DFT-PBEsol run on TaSbO₅ (space group I4mm, tetragonal), at 20 GPa (remark: doubtful) finished: calculated minimum direct band gap = 1.139 eV
LAK run on W₆ZnSiSe₆ (space group P6̄, hexagonal), +1.5% uniaxial strain along [0001] finished: calculated energy band gap = 0.00 eV